Simulation summary

| crystal | case | method | remark | log10 of the net rate per site in s⁻¹, ignoring competing reactions (150 °C) | log10 of the net rate per site in s⁻¹, ignoring competing reactions (250 °C) | log10 of the net rate per site in s⁻¹, ignoring competing reactions (350 °C) |
|---|---|---|---|---|---|---|
| amorphous SiO$_2$ surface with an OH density of 4.1 nm⁻² | reaction Mo(CO)6 → Mo(CO)5* + CO at a full inhibitor layer of acetic acid (bound by AcOH + OH* → C2H3O2* + H2O; 3.4 per nm²), less one molecule per cell,, A = 1.45 nm², P = 10 Pa | transition-state theory on rev-vdW-DF2//r2SCAN+rVV10 | not checked against measurements; one patch of a glass that a learned potential made; the slab has a lower form; with estimated vibrations | -11.1 | -8.9 | -7.4 |